First-principles data

1. P-4m2 phase of Si3Ge with gallium substituted for 1.56% of its germanium atoms (1.9×10²⁰ dopants per cm³), ordered alloy, neutral dopants in a periodic supercell, undoped r2SCAN lattice parameters, without SOC: LAK on r2SCAN geometries (remark: not checked against measurements) E_c(0.33 of Γ→Z) − E_CBM in the undoped host 0.156 eV, change in the conduction valley energy at 0.33 of the Γ→Z path relative to the band edge due to doping -0.003 eV
2. P-4m2 phase of Si3Ge with carbon substituted for 1.56% of its germanium atoms (1.9×10²⁰ dopants per cm³), ordered alloy, neutral dopants in a periodic supercell, undoped r2SCAN lattice parameters, without SOC: DFT (r2SCAN) (remark: not checked against measurements) E_c(0.33 of Γ→Z) − E_CBM in the undoped host 0.189 eV, change in the conduction valley energy at 0.33 of the Γ→Z path relative to the band edge due to doping -0.006 eV
3. P-4m2 phase of Si3Ge with selenium substituted for 2.08% of its silicon atoms (7.5×10²⁰ dopants per cm³), ordered alloy, neutral dopant supercell, mm2 site bonded to 2 Si and 2 Ge, cell not relaxed after doping (undoped r2SCAN lattice), no spin-orbit: LAK on r2SCAN geometries (remark: not checked against measurements; another form is close in energy, and other methods may prefer it; its carriers are neither clearly free nor bound) E_c(0.33 of Γ→Z) − E_CBM in the undoped host 0.156 eV
4. P-4m2 phase of Si3Ge with bismuth substituted for 3.12% of its germanium atoms (3.8×10²⁰ dopants per cm³), ordered alloy, neutral dopants in a periodic supercell, undoped r2SCAN lattice parameters, without SOC: LAK on r2SCAN geometries (remark: not checked against measurements) E_c(0.33 of Γ→Z) − E_CBM in the undoped host 0.156 eV, change in the conduction valley energy at 0.33 of the Γ→Z path relative to the band edge due to doping 0.102 eV